* amorphous InGaZnO4 quenched at 3 K/ps, O atom (bonded to 1 In, 1 Ga and 1 Zn; 3.20 Å from the defect) at interstitial H (charge -1; as a hydroxyl; nearest metals In at 2.3 Å, Ga at 2.5 Å, In at 2.5 Å, Ga at 2.8 Å and Zn at 3.0 Å): LAK on r2SCAN geometries (remark: such values missed their lab check; a learned potential made the glass; metals trap two of the electrons, and in HSE06 such forms are almost never as stable as charge +1) quadrupole coupling C_Q of ¹⁷O 5.21 MHz